Computed values

| Formula | Symmetry | Method | Bulk modulus [GPa] |
|---|---|---|---|
| Ba3MgCd2O6 | C2, no. 5 | CAM-B3LYP | 79 |
| Ta5NbN6 | I4/mmm, no. 139 | PBEsol | 291 |
| CoAgSn2 | P-3m1, no. 164 | PET-OMat-S (machine-learned potential) | 77 |
| SrAu2MgSn | I-4m2, no. 119 | HSE06 | 63 |
| Mo3SnS7Te | P3m1, no. 156 | rVV10 | 52 |
| Mg3Sc2Rh | P4/mmm, no. 123 | HSE06 | 53 |
| NbTi2SiC4 | P3m1, no. 156 | PBEsol | 186 |
| Ga5PAs3Sb | R3m, no. 160 | PET-OMat-S+D3(BJ) (machine-learned potential) | 63 |
| Hf2SiGe3N8 | C2/m, no. 12 | SevenNet-l3i5 (machine-learned potential) | 191 |
| Cd2Mg4S3Se3 | P3m1, no. 156 | PBEsol | 53 |
| CdMg3Se2STe | Cm | PBEsol | 47 |
| Pd4Cu3 | R3, no. 146 | SevenNet-0 (machine-learned potential) | 157 |
| SrYAg2 | P4/mmm, no. 123 | PET-OMAD-S (machine-learned potential) | 45 |
| Al4N3P | I-42m, no. 121 | PBEsol | 157 |
| strontium yttrium oxide (SrY2O4) | Fd-3m, no. 227 | SevenNet-l3i5 (machine-learned potential) | 107 |
| TiIr2Ga | I4/mmm, no. 139 | MACE-MPA-0 (machine-learned potential) | 242 |
| BaSr2MgO | P4/mmm, no. 123 | SevenNet-0 (machine-learned potential) | 32 |
| Cu2O3 | Fdd2 | r²SCAN | 117 |
| Ca4BiS2I | I4/mmm, no. 139 | PET-OMat-S (machine-learned potential) | 39 |
| Hf2TiS5Se | Cm, no. 8 | HSE06+D3(BJ) | 47 |
| RbCaAt3 | P63/mmc, no. 194 | PET-MAD-S 1.6 (machine-learned potential) | 10 |
| ZnGa2SSe3 | P1 | PET-OMat-S (machine-learned potential) | 38 |
| Ti4S3O3 | C2 | PBEsol | 108 |
| ordered Hf0.75Zr0.25O2 | P2/m, no. 10 | PBEsol | 224 |